First-principles data

Task: estimate the HSE06 result for CdBaSiSe4 (Ama2).
Answer: theoretical direct band gap 3.05 eV and theoretical band gap with SOC 3.02 eV

Task: estimate the HSE06 result for MoVBiO7 (P21).
Answer: theoretical direct band gap 2.84 eV and theoretical band gap with SOC 2.37 eV

Task: estimate the HSE06 result for TaO2F (P6/mmm).
Answer: theoretical direct band gap 5.02 eV
As measured, TaO2F (Pm-3m) has an optical gap of 4.1 eV (powder, diffuse reflectance).

Q: What does HSE06 give for BiSbO4 (Pnna)?
A: The theoretical direct band gap is 4.28 eV and the crystallographic density D_x is 8.14 g/cm^3.

Q: What does HSE06 give for PtCaTeO6 (P312)?
A: The theoretical direct band gap is 4.29 eV.

Task: estimate the r2SCAN+U result for WAs2O7 (P1).
Answer: theoretical direct band gap 2.40 eV

Q: What does HSE06 give for ZnCuBa3Li3Ge2SiS12 (P1)?
A: The theoretical direct band gap is 3.56 eV.

Task: estimate the HSE06 result for RbCu2I3 (Pnma).
Answer: theoretical direct band gap 3.61 eV

Q: What does r2SCAN give for VNbO5 (P4/n)?
A: The theoretical direct band gap is 2.30 eV and the theoretical band gap with SOC is 2.24 eV.

Q: What does HSE06 give for Cs2Ca2(SO4)3 (P213)?
A: The theoretical direct band gap is 7.60 eV.

Task: estimate the r2SCAN result for CuNd3SiS7 (P63) (remark: 4f levels left out).
Answer: theoretical direct band gap 2.03 eV

Q: What does HSE06 give for V7Nb5O30 (P2)?
A: The theoretical direct band gap is 2.98 eV.